First-principles data

LaIrBiO6 [P312]
functional: OFR2
near-Fermi-level density of states (DOS, window half-width ≈ 0.2 eV): 0.471 states/eV per atom
spin polarization near the Fermi level: -62.43 %
maximum local spin moment: 0.590 μ_B

L12 NbRu3
functional: DFT-HSE06
near-Fermi-level density of states (DOS, window half-width ≈ 0.2 eV): 0.882 states/eV per atom
average band velocity magnitude at E_F: 6.089 10⁵ m/s

Ta2Nb2CN3 [Pmm2]
functional: DFT-r2SCAN
near-Fermi-level density of states (DOS, window half-width ≈ 0.2 eV): 0.411 states/eV per atom

hexagonal WC
functional: rev-vdW-DF2
near-Fermi-level density of states (DOS, window half-width ≈ 0.2 eV): 0.142 states/eV per atom

La4Mg3Ga [R-3m], uniaxially strained by -1.5% along [1-100]
functional: DFT-r2SCAN
near-Fermi-level density of states (DOS, window half-width ≈ 0.2 eV): 1.037 states/eV per atom
strain energy: 1.170 meV per atom
uniaxial tensile stress (negative in compression): -0.865 GPa

Ag5Si [P-62m]
functional: HISS+SOC
near-Fermi-level density of states (DOS, window half-width ≈ 0.2 eV): 0.270 states/eV per atom

SnMo2CGe2 [I-4m2]
functional: DFT-PBEsol
near-Fermi-level density of states (DOS, window half-width ≈ 0.2 eV): 0.551 states/eV per atom

Mg4Zn3Ga [P4/mmm]
functional: MS-B86bl
near-Fermi-level density of states (DOS, window half-width ≈ 0.2 eV): 0.323 states/eV per atom

Sr2GaSn [Amm2]
functional: DFT-PBEsol
near-Fermi-level density of states (DOS, window half-width ≈ 0.2 eV): 0.404 states/eV per atom
average band velocity magnitude at E_F: 3.451 10⁵ m/s
Voigt–Reuss–Hill shear modulus: 24.42 GPa
Young's modulus (Voigt–Reuss–Hill average): 59.49 GPa
directionally averaged bare plasma frequency: 2.074 eV
direction-averaged ρλ: 45.12 10⁻¹⁶ Ω m²

K6Hg3O [C2/m]
functional: DFT-PBEsol
near-Fermi-level density of states (DOS, window half-width ≈ 0.2 eV): 0.525 states/eV per atom

CdY2Ag [P4/mmm], using the MgY2Ag cell parameters
functional: DFT (LDA)
near-Fermi-level density of states (DOS, window half-width ≈ 0.2 eV): 0.970 states/eV per atom
average band velocity magnitude at E_F: 2.852 10⁵ m/s

WGe2 [I4/mmm]
functional: DFT-r2SCAN
near-Fermi-level density of states (DOS, window half-width ≈ 0.2 eV): 0.209 states/eV per atom
average band velocity magnitude at E_F: 4.636 10⁵ m/s